hafnium monosilicide in Pnma, orthorhombic, jump of one matrix hafnium atom into an adjacent vacant hafnium site, 3.33 Å jump with fractional vector -0.35, 0.5, 0.25
functional: RPBE
remark: not checked against measurements
energy barrier: 3.17 eV